| compound | system | functional | remark | ¹⁷O A_iso [MHz] | uniaxial hyperfine constant b of the oxygen-17 nucleus (A∥ = a + 2b) [MHz] | CQ(¹⁷O) [MHz] | site spin magnetisation (Voronoi-cell integration) [electrons] |
|---|---|---|---|---|---|---|---|
| monoclinic hafnium oxide | aluminum–indium defect pair (AlHf–InHf), charge -1, spin 1/2, about C1 symmetry, nucleus: O with 3 Hf at 2.10 to 2.14 Å and 1 O at 2.15 Å, 2.15 Å from the atom with the most spin | DD-PBE0 on HSE06 geometries | this charge is never the stable one | -68.3 | -61.8 | -4.89 | 0.371 |
| alpha-alumina | carbon–fluorine defect pair (CAl–FO), charge +1, spin 1/2, about C1 symmetry, nucleus: O with 1 C at 1.40 Å and 3 Al at 1.98 to 2.19 Å, 1.4 Å from the atom with the most spin | DD-PBE0 on HSE06 geometries | - | -17.0 | -13.3 | -9.07 | 0.064 |